Task: estimate the r2SCAN result for Mg2NiIn2 (Ibam).
Answer: color coordinate L* 83, CIELAB a* 3, CIE 1976 b* coordinate -3 and chroma in the CIE L*a*b* colour space 4